LDA gives Br8 C10 N2 (P2₁/c) (at p = 3 GPa) a volume per atom of 16.6 Å^3/atom.
LAK gives Ag1 Cl3 (R3̄m) a volume per atom of 27.3 Å^3/atom.